harmonic transition-state theory on RPBE//rev-vdW-DF2 gives the H-elimination step cyclo[CH2CH2CH2CH2CH2]* → cyclo[CH2CH2CH2CH2CH]* + H* on an Ir(111) slab (remark: the reactant is unbound in this method, so this means little) a log10 of the forward rate constant in s⁻¹ (200 °C) of 5.4, a log10 of the forward rate constant in s⁻¹ (300 °C) of 6.8 and a log10 of the forward rate constant in s⁻¹ (400 °C) of 7.7.
harmonic transition-state theory on r2SCAN+rVV10//rev-vdW-DF2 gives HCOOH(a) → HCO(a) + OH(a) on Rh(111) precovered with 9.9 × 10¹⁴ CO/cm² (surface cell area 1.01 nm²) (remark: the same calculation in rev-vdW-DF2 missed its lab check on clean surfaces' barriers; the barrier may be too high, as the path starts above the reactants' lowest state; the slab's lower magnetic state isn't used) a log10 of the forward rate constant in s⁻¹ (200 °C) of -2.3, a log10 of the forward rate constant in s⁻¹ (300 °C) of 0.1, a log10 of the forward rate constant in s⁻¹ (400 °C) of 1.9, a log10 of the backward rate constant in s⁻¹ (300 °C, per site at unit coverages) of 5.3 and a log10 of the reaction probability per collision from the gas (300 °C, if the layer doesn't block it) of -7.0.